Calculated properties

FePtCuNi2 [Cm], R3m order with 20% unlike pairs by TASK → magnetization M 0.94 μB per atom